DFT results

Calculations on HCOOH* dissociation to COOH* + H* on F/Mo(321) with 10.8 F atoms/nm² (surface cell area 1.11 nm²) with rev-vdW-DF2 (remark: this method missed its lab check on clean surfaces' barriers; any barrier to entering the layer is left out) yield an energy of the activated complex relative to the reactant in the gas phase of 0.01 eV.

With rev-vdW-DF2, we obtain for the reaction N₂H₄* → NH₂NH* + H* on Ru(101̄5) precovered with 0.6 p-cymene per nm² (1.69 nm² cell, cymene: p-cymene) (remark: this method missed its lab check on clean surfaces' barriers; the search may have missed a lower arrangement of the layer; any barrier to entering the layer is left out) an energy of the activated complex relative to the reactant in the gas phase of -1.30 eV.

Calculations on the reaction H2O2* → 2 OH* on Ir(111) precovered with 1.9 hfac per nm² (1.61 nm² cell, hfac: hexafluoroacetylacetonate) with optB88-vdW//rev-vdW-DF2 (remark: the same calculation in rev-vdW-DF2 missed its lab check on clean surfaces' barriers; the saddle has no imaginary mode on a rigid slab; any barrier to entering the layer is left out; the saddle is mainly another motion than the bond's breaking) yield an energy of the activated complex relative to the reactant in the gas phase of -0.91 eV.

Calculations on the reaction Ti(N(CH3)2)3(Cp)* → Ti(CH3NCH2)(N(CH3)2)2(Cp)* + H* on Si/Ti-terminated C54-TiSi2(131) (axes a < b < c) with rev-vdW-DF2 (remark: this method missed its lab check; the barrier may be too low, as DFT didn't follow the whole path) yield an energy of the activated complex relative to the reactant in the gas phase of -1.06 eV.

Calculations on the reaction Rh(EtCp)(chd)* → Rh(cyclo[C(CHCH3)CHCHCHCH])(chd)* + H* on Rh(211) precovered with 1.1 (EtCp) per nm² (1.78 nm² cell, chd: 1,3-cyclohexadiene) with rev-vdW-DF2 (remark: this method missed its lab check on clean surfaces' barriers; DFT didn't follow the whole path) yield an energy of the activated complex relative to the reactant in the gas phase of -2.57 eV.

With r2SCAN+rVV10//rev-vdW-DF2, we obtain for the reaction MoF5* → MoF4* + F* on Si-terminated tetragonal MoSi2(112) precovered with 6.5 CH3 per nm² (1.24 nm² cell) (remark: the same calculation in rev-vdW-DF2 missed its lab check on clean surfaces' barriers; the layer has a lower arrangement that the search missed; the saddle has no imaginary mode on a rigid slab; the surface itself rearranges; the layer rearranges into a higher form than its reference, and a lower one may exist; may include a further rebuilding of the surface) an energy of the activated complex relative to the reactant in the gas phase of -0.80 eV and a change in transition-state energy from the clean surface, with both energies relative to the gas of 2.34 eV.